DFT results

formula	space group	functional	calculated bandgap [eV]
BaAg2AuZn	I4mm	HISS	0.00
CdIn2O4	P-42m	r²SCAN	1.16